Computed values

Compound	Case	Theory	Remark	lg A at 900 °C (prefactor A in s⁻¹, incl. ZPVE contribution)
hydrogenated amorphous SiC with 42 atomic percent hydrogen (simulated as Si<sub>40</sub>C<sub>44</sub>H<sub>60</sub>)	reaction Si-H + CH3OH → Si-OCH3 + H2 of one molecule with one Si-H bond, 1.48 Å bond taken as typical, attacked Si (1 H, 1 C, 2 Si), leaving H (1 Si)	transition-state theory on r2SCAN+rVV10	not checked against measurements; the glass is a bond-switching model; no tunnelling or back reaction	13.4